## rubidium sodium scandium sulfide (RbNaSc2S4) (P-6m2, No. 187)
DFT-r2SCAN results
softest optical mode frequency at q = 0 (negative if unstable): 53.89 cm-1
⟨ε∞⟩: 5.283
isotropically averaged refractive index n(λ → ∞): 2.298
birefringence Δn (ne − no): -0.332

## Mn-Co-Pt compound Mn2CoPt9 (P-3m1, No. 164)
DFT-PBEsol results
remark: not the ground state
ρ: 18.50 g/cm^3
average nearest-neighbor distance ⟨dNN⟩: 2.720 Å
lattice constant a: 5.457 Å
c lattice constant: 6.697 Å
⟨dNN⟩ (Co site, 12-fold coordination): 2.724 Å